Calculated properties

When an N atom (in C11H24HfN3, which has no bond to the surface; bonded to 2 C and Hf; one of 2 alike) of reacted HfCp(NMe2)3 (turned into C11H24HfN3 (with H from the slab, with no bond to the surface)) on Ru(0001), with a full layer of H in fcc hollows (coverage 0.99 per nm²) is calculated with r2SCAN ΔSCF on r2SCAN+rVV10 geometries (remark: not checked against measurements; other products may be lower), the initial-state part of the N 1s shift (relative to N bonded to 2 C and Hf in gaseous HfCp(NMe2)3, a mean over 3 such atoms, after adding the adsorbate-free surface's work function) is 2.76 eV.

We ran rev-vdW-DF2 on HN(CH3)2(a) → N(CH3)2(a) + H(a) on RuAl(110)-Al/Ru and found that its TS N···H distance (bond cleavage) is 1.53 angstrom, its imaginary frequency of the transition state (magnitude, rigid slab) is 1060 cm-1, its net Bader charge of the adsorbate at the transition state is -0.23 e and its E_ZPE(TS) − E_ZPE(IS) is -0.28 eV.

We ran r2SCAN+rVV10//rev-vdW-DF2 on SiH2Cl2* → SiHCl2* + H* on Br-precovered, Si-terminated Mo3Si(110) (7.4 Br/nm²) (slab area 1.35 × 10⁻¹⁴ cm² per cell) (remark: the same calculation in rev-vdW-DF2 missed its lab check on clean surfaces' barriers; an adsorbed state may be short-lived; the saddle has no imaginary mode on a rigid slab; the layer rearranges into a higher form than its reference, and a lower one may exist) and found that its Ea,rev (from separately adsorbed products) is 0.17 eV.

We ran HISS on an O vacancy near the interface of amorphous Al2O3 on monolayer WSe2 (4.3 Å into the amorphous Al2O3 from interface 2, at a site bonded to 3 Al) (remark: one site in one model; shallow levels aren't counted; includes a wider rearrangement of the stack; the defect moves or rebonds away from this site; a lower structure may be missing) and found that its charge state stable throughout the bandgap of single-layer WSe2 is 2 e.

We ran rev-vdW-DF2 on the reaction N(CH3)2* → CH3NCH2* + H* on Al-terminated Al3Ta(110) precovered with 17.2 Al per nm² (1.4 nm² cell) (remark: this method missed its lab check on clean surfaces' barriers; the surface itself rearranges; the barrier may be too high, as the path starts above the reactants' lowest state; the saddle has no imaginary mode on a rigid slab) and found that its Ea,rev (from separately adsorbed products) is 0.97 eV.

When Rh on the Ge site (Rh(Ge)) in rutile germanium dioxide in P42/mnm (charge +1, spin 1, about D2h symmetry, nucleus: O with 3 Ge at 1.88 to 1.91 Å, 3.45 Å from the atom with the most spin, mean of 4 alike) is calculated with DD-PBE0 on HSE06 geometries, the Fermi contact hyperfine coupling a_iso of ¹⁷O is -1.72 MHz, the A_dip(¹⁷O) (A∥ = A_iso + 2A_dip) is -0.57 MHz, the electric quadrupole interaction constant eQV_zz/h of O-17 is 8.04 MHz and the net spin within the atom's Voronoi cell is 0.007 electrons.

When thermal ALD of CoSi2 from sequential [Co(iPr-amd)2] and then SiH3CH3 pulses on mixed Co/Si-terminated CoSi2(110) (doses: 10 Pa for 2 s then 100 Pa for 10 s, with 5 s purges, iPr-amd: N,N'-diisopropylacetamidinate) is calculated with a mean-field microkinetic model on rev-vdW-DF2 (worse than guessing on published processes) (remark: this model missed its lab check; the precursor already loosens a ligand as it lands; the model has no sink for the precursor's carbon, so any that stays limits growth; no growth of CoSi2, with solid Si3N4 favoured; that may be false, as this functional puts deposition too far uphill), the net Co deposition per ALD cycle at 300 °C is 0.00 atoms/nm² and the net Si deposition per ALD cycle at 300 °C is 0.00 atoms/nm².

When the Ta-Sr pair (Ta(Hf)–Sr(Hf)) in HfZrO4 (HZO) in Pc (polar orthorhombic phase, Hf and Zr in alternate (001) planes, charge 0, spin 1/2, about C1 symmetry, nucleus: Zr with 7 O at 2.01 to 2.33 Å, 2.1 Å from the atom with the most spin) is calculated with DD-PBE0 on HSE06 geometries (remark: this charge is never the stable one), the quadrupolar coupling constant of ⁹¹Zr is -16.4 MHz and the net spin within the atom's Voronoi cell is -0.012 electrons.

We ran r2SCAN on an O vacancy with added 2 H near the interface of SiO2 on Si0.75Ge0.25(001) strained to Si (0.3 Å from interface 1 on the Si0.75Ge0.25 side) (remark: one site in one model; shallow levels aren't counted) and found that its charge state stable throughout the band gap of Si0.75Ge0.25 is 0.00 e.

When the first transition state in the aqueous oxidation of the Ge-Si bond of Ge(OH)3-SiH3 (a cluster model of SiGe) by H2O2 with NH3 (3 further explicit waters, etchant at 1 mol/L, its parts already together, multistep oxidation; at this point: Si-O forms) is calculated with ωB97M-V/SMD//B3LYP-D4, the Wiberg index of the scissile Ge–Si bond to the leaving group is 0.89, the intrinsic atomic orbital partial charge on the central germanium atom is 1.31 e and the IAO charge on the leaving Si is 0.45 e.

When the etch step CF3I(g) → CF2 (near the surface, with no covalent bond to it) + F (on 1 Si) + I (on 1 C and 1 Si) (CF3I breaking its C-I bond) on bare 4H-SiC (11-20) slab (periodic surface cell, 1.07 nm² in area) is calculated with transition-state theory on RPBE//r2SCAN+rVV10 (remark: not checked against measurements), the log10(rate/s⁻¹) per free site, from the gas at 1 Torr and 600 °C is -0.7, the log10 of the first-order rate constant in s⁻¹ for reaction of the adsorbed reactant at 25 °C is 3.4, the log10 of the first-order rate constant in s⁻¹ for reaction of the adsorbed reactant at 250 °C is 7.2 and the log10 of the first-order rate constant in s⁻¹ for reaction of the adsorbed reactant at 600 °C is 9.2.

We ran ωB97M-V//ωB97X-D3(BJ) on the gas-phase dissociative ionization e⁻ + AlCl2(SMe) → AlCl2 + SMe⁺ (rearranged) + 2 e⁻ (remark: not checked against measurements) and found that its 0 K thermochemical threshold energy is 11.69 eV.

When an N atom (bonded to 2 C and Zr, and to Ta of the surface; N-C 1.47 to 1.48 Å, N-Zr 2.18 Å, N-surface Ta 2.34 Å) of intact adsorbed Zr(NEtMe)4 on clean, distorted cubic TaN(100) surface (adsorption density 0.65 nm⁻²) is calculated with r2SCAN ΔSCF on r2SCAN+rVV10 geometries (remark: its lab check passed, but had no case like this; the thin slab distorts; the surface is metastable, as it has a lower form; the slab is probably too thin, so it may be 0.4 eV off), the initial-state contribution to the N 1s core-level shift relative to the substrate peak is 0.05 eV.

We ran HSE06 on the Ga-F pair (Ga(Sn)–F(O)) in tetragonal rutile tin dioxide (charge +1, spin 1/2, about Cs symmetry, nucleus: O with 1 Ga at 2.18 Å and 2 Sn at 2.20 to 2.21 Å, with the most spin) and found that its local p-channel spin population (PAW-sphere projection) is 0.719 electrons.

We ran r2SCAN on HSE06 geometries on Br on O's site in monoclinic HfO2 in P21/c (charge +2, spin 1/2, on the O site with 3 Hf at a mean 2.08 Å, about C1 symmetry, nucleus: O with 3 Hf at 2.04 to 2.15 Å, 2.64 Å from the atom with the most spin) (remark: this charge is never the stable one; in a test radical the isotropic part was over 25% off the all-electron value) and found that its Fermi contact hyperfine coupling a_iso of ¹⁷O is -9.73 MHz and its A_dip(¹⁷O) (A∥ = A_iso + 2A_dip) is -7.34 MHz.

When an O atom (bonded to 1 In and 2 Ga; 2.72 Å from the defect) at an O vacancy with one H 2.0 Å away (charge -1; as H on metal; the missing O was bonded to 1 In and 2 Ga; the metals nearest to the vacant site are In at 1.5 Å, Ga at 2.0 Å, Ga at 2.6 Å, Zn at 3.3 Å and Ga at 3.4 Å) in amorphous 2:3:1 indium-gallium-zinc oxide is calculated with r2SCAN (remark: such values missed their lab check; a learned potential made the glass; it may ionize in a larger cell; metals trap two of the electrons, and in HSE06 such forms are almost never as stable as charge +1), the nuclear quadrupole coupling constant C_Q of ¹⁷O is 4.72 MHz and the electric field gradient asymmetry parameter is 0.68.

When an O vacancy near the interface of amorphous Al2O3 on bixbyite In2O3(001) (7.2 Å into the bixbyite In2O3 from interface 2, at a site bonded to 4 In) is calculated with HSE06 (remark: one site in one model), the M_tot (spin) for charge state +2 is 0.00 Bohr magnetons and the shortest In-In distance across the vacancy in charge state +2 is 3.57 angstrom.

We ran r2SCAN-D4/SMD//B3LYP-D4 on the aqueous cleavage of the Si-O bond of Si(C(CH3)3)(CH3)2-OSiH3 (a cluster model of a silylated oxide or low-k film) by water (3 further explicit waters, in pure water, direct path with no adduct) (remark: this method missed its lab check) and found that its ΔG of the reactant complex vs. separated reactants (25 °C) is 16.4 kJ/mol, its ΔGTS vs. isolated reactants (Si–O formation + Si–O scission + 4 H transfers, T = 25 °C) is 151.2 kJ/mol and its Gibbs free energy change from the separated reactants to the product complex at 25 °C is 22.9 kJ/mol.

When the aqueous cleavage of the Zn-O bond of Zn(OH)(H2O)2-OSn(OH)3 (a cluster model of an oxide of In, Ga, Zn or Sn, such as IGZO or ITO) by HF with H3O⁺ (route starting with metal binding of the new group, in 1 M pre-associated etchant with 3 extra explicit solvent waters) is calculated with ωB97M-V/SMD//B3LYP-D4 (remark: this method missed its lab check; includes the metal's uptake of water; the metal may hold too few waters; forms with a further bridge, which can be much lower, were left out), the Eel(product complex) − Eel(separated reactants) is -228.3 kJ/mol.

We ran r2SCAN ΔSCF on the Ta-Cl pair (Ta(Zr)–Cl(O)) in baddeleyite (zirconia) (charge -2, on the O site with 3 Zr at 2.05 to 2.16 Å, atom: Ta with 5 O at 2.02 to 2.22 Å, 1 Cl at 2.46 Å and 1 Zr at 2.71 Å, part of the defect) (remark: such values missed their lab check, which had only other elements; the frozen core may make Ta's shifts 10 to 20% too large) and found that its Ta 4f core-level shift with respect to Ta_Zr in the +1 charge state is -4.43 eV, its Ta 4f initial-state CLS vs. Ta_Zr (q = +1) is -3.59 eV and its core-hole screening contribution to the Ta 4f binding-energy shift with respect to substitutional Ta_Zr with charge +1 is -0.84 eV.

We ran ωB97M-V/SMD//B3LYP-D4 on the first transition state in the aqueous cleavage of the Si-N bond of Si(NH2)3-NH2 (a cluster model of silicon nitride) by water (1 further explicit water, in pure water, associative path; at this point: Si-O forms and 2 H transfers) and found that its Wiberg index of the scissile Si–N bond to the leaving group is 0.50, its intrinsic atomic orbital partial charge on the central silicon atom is 1.72 e, its IAO charge on the leaving N is -0.80 e and its Wiberg bond index of the forming Si–O bond is 0.23.

We ran rev-vdW-DF2 on SiCl2OCH3 adsorbed on Si-terminated ZrSi2(021) (axes c < a < b) and found that its minimum adsorbate–surface O–Zr distance is 2.41 angstrom, its shortest bond from adsorbate Si to surface Si is 2.30 angstrom, its minimum adsorbate–surface Si–Zr distance is 3.32 angstrom, its C-H bond length of the adsorbed species is 1.10 angstrom, its C-O bond length of the adsorbed species is 1.45 angstrom and its O-Si bond length of the adsorbed species is 1.68 angstrom.

When aqueous H2O2/H3O⁺ oxidation of the In-As bond in the InAs model cluster In(OH)2(H2O)-AsH2 (1 mol dm⁻³ preassociated etchant, 3 further water molecules treated explicitly, oxidation in more than one elementary step) is calculated with ωB97M-V/SMD//B3LYP-D4 (remark: this method missed its lab check; the vibrations don't confirm a saddle; includes the metal's uptake of water; the metal may hold too few waters), the Gibbs free energy of TS3 (In-As bond cleavage) relative to the separated reactants at 25 °C is -310.0 kJ/mol.

We ran HSE06 on r2SCAN geometries on wurtzite CdSe (P63mc) with In on 6.25% of the Cd sites (1.1×10²¹ cm⁻³) (periodic array of neutral dopants, at the undoped r2SCAN+rVV10 lattice, no spin-orbit coupling) (remark: not checked against measurements) and found that its Fermi energy measured from the bottom of the conduction band in the dopant-free host with as many added electrons and a uniform neutralizing background is 1.591 eV.

We ran rev-vdW-DF2 on acac ligand loss from Al(acac)* to give Al* + acac* on Pt(111) (acac: acetylacetonate) (remark: this method puts whole depositions too far uphill) and found that its reaction energy for separately adsorbed reactants and products is 2.10 eV.

When an O atom (neighbours Ga at 1.89 Å (which has 5 O), In at 2.16 Å (6 O), In at 2.20 Å (6 O), In at 2.37 Å (5 O)) in amorphous In-Ga oxide (In:Ga = 1:1) (defect-free, quenched sample 8, 1 eV broadening, energy scale calibrated to ZnO's measured peak) is calculated with r2SCAN with a full core hole (remark: not checked against measurements; a learned potential made the glass), the cross section at the 1st of 2 maxima in the O K-edge NEXAFS spectrum is 1.31 Mb and the X-ray absorption cross-section σ at the 2nd of 2 O K-edge peaks is 0.79 Mb.

When an O atom (bonded to 2 In and 2 Ga at 1.92 to 2.34 Å) in amorphous In-Ga oxide (In:Ga = 1:2) (defect-free, quenched sample 5) is calculated with HSE06 on r2SCAN geometries (remark: such values missed their lab check; a learned potential made the glass), the nuclear quadrupole coupling constant C_Q of ¹⁷O is 4.77 MHz.

We ran RPBE on rescaled rev-vdW-DF2 geometries on an adatom of fluorine on the (100)-oriented rhodium surface (fluorine coverage of 1.7 nm⁻², most stable position) (remark: the same calculation in rev-vdW-DF2 missed its lab check on pure metals) and found that its F adsorption energy, reference gaseous HF minus one-half H2, negative = exothermic is 0.05 eV.

We ran PBEsol on HSE06 geometries on the P-Ge pair (P(Si)–Ge(Si)) in beta-silicon nitride (charge 0, spin 1/2, about C1 symmetry, nucleus: P with 4 N at 1.57 to 1.67 Å, part of the defect, 3.07 Å from the atom with the most spin) (remark: this charge is never the stable one; the isotropic part lacks core polarization; in a test radical the isotropic part was over 25% off the all-electron value) and found that its isotropic ³¹P hyperfine coupling constant is 162 MHz and its ³¹P anisotropic hyperfine coupling constant b (A∥ = a + 2b) is 18.4 MHz.

We ran r2SCAN on HSE06 geometries on Zn on the Y site (Zn(Y)) in bixbyite yttrium oxide (charge +1, spin 1, on the Y site with 6 O at a mean 2.28 Å, about C2 symmetry, nucleus: Y with 6 O at 2.23 to 2.36 Å, 2.36 Å from the atom with the most spin, mean of 2 alike) (remark: a lower, rearranged state exists) and found that its net spin within the atom's Voronoi cell is -0.007 electrons.

We ran HSE06 on r2SCAN geometries on an O atom (bonded to 3 In at 2.01 to 2.11 Å) in amorphous In2O3 (defect-free, quenched sample 7) (remark: such values missed their lab check; a learned potential made the glass) and found that its nuclear quadrupole coupling constant C_Q of ¹⁷O is 5.43 MHz.

We ran r2SCAN on a Ga atom (bonded to 4 O; 3.60 Å from the defect) at interstitial H (charge -1; as H on metal; nearest metals Ga at 1.6 Å, Zn at 2.7 Å, Ga at 3.1 Å, Ga at 3.2 Å and Zn at 3.3 Å) in amorphous 1:4:1 indium-gallium-zinc oxide (remark: not checked against measurements; a learned potential made the glass; usually not the lowest form at this charge; without the cell's charged background, about 0.2 eV higher per unit of positive charge; with the core hole its sign may differ) and found that its Ga 1s BE shift (initial state only) vs. mean Ga BE of the defect-free film is -0.02 eV and its Ga 1s binding energy shift in the initial-state approximation, relative to the same atom without the defect is 0.02 eV.